Simulation summary

Q: What does DFT (PBE) give for a neutral vacancy on the zirconium sublattice (V(Zr)) in ordered Hf₀.₅Zr₀.₅N (I4₁/amd) (32-atom cell)?
A: The mean radial displacement of the defect's first coordination shell (positive outward) is 0.055 angstrom and the displacement d_max of the most displaced host atom is 0.091 angstrom.

Task: estimate the rSCAN result for the neutral sodium self-interstitial (Naᵢ) in NaS (P31m) (36-atom cell, S-rich) (remark: doubtful: it includes the strain energy of another functional's geometry).
Answer: ΔEf 2.00 eV

Q: What does PET-OMat-S (machine-learned potential) give for Pd6TeSe5 (R32)?
A: The maximum phonon frequency at Γ (simulation cell) is 167.3 cm^-1 and the mixing enthalpy with respect to P63/mmc PdSe and P63/mmc PdTe is 6.461 meV atom⁻¹.

Q: What does revPBE give for a (100)-oriented surface of Fe₂BaPAs (I4mm) (7.8 Å film) (remark: doubtful)?
A: The workfunction is 3.66 eV.